DFT results

Task: estimate the HSE06 ΔSCF on r2SCAN+rVV10 geometries result for a Br atom (bonded to H, and to Al of the surface) of intact adsorbed HBr on bare AlN(10-10) (coverage 1.08 per nm²) (remark: not checked against measurements; at best metastable, as a reacted form is lower).
Answer: chemical shift ΔE_b of the bromine 3d5/2 binding energy relative to bromine bonded to hydrogen in HBr vapour -0.49 eV